First-principles data

Calculations on an As-on-P substitution in calcium iridium nickel phosphide (CaIrNiP₂) (I4̄m2, #119) (1 in 10) with PBEsol yield a D(E) averaged from about 0.4 eV below to about 0.4 eV above EF of 0.533 states/eV per atom.
Calculations on an As-on-Te substitution (next to 2 Cd and 2 Zn) in Zn₃CdSe₂Te₂ (Amm2, #38) (1 in 8) with PBEsol yield a substitution energy of 1.10 eV.
Calculations on RhPS (P213) with HSE06 yield a formation energy per atom of -0.97 eV/atom.
With MS1, we obtain for a thin (110)-oriented layer of Mg-In-Ga compound Mg₄In₃Ga₂ (about 8 Å thick (on the ordered crystal's own axes), with Hg for the outermost In) a work function Φ of 3.76 eV.
Calculations on a Tl-on-In substitution in indium bismuth telluride (InBiTe₂) (R3m, #160) (1 in 7) with r2SCAN (remark: doubtful) yield a c lattice constant of 24.88 angstrom.
Calculations on a (100) slab of strontium cobalt antimonide (SrCo₂Sb₂) (I4/mmm, #139) (8.6 Å film) with HSE06 yield a work function Φ of 4.37 eV.
With HSE06, we obtain for the La-Y compound LaY₄ (R3̄m, #166) a D(E) averaged from about 0.2 eV below to about 0.2 eV above EF of 1.329 states/eV per atom.
With rVV10, we obtain for a Cu-on-Mg substitution (next to 4 Ir, 4 Mg and 3 Si) in magnesium iridium zinc silicide (Mg₃Ir₂ZnSi₂) (P3m1, #156) (1 in 12) (remark: doubtful: it includes the strain energy of another functional's geometry) a substitution energy of 0.60 eV.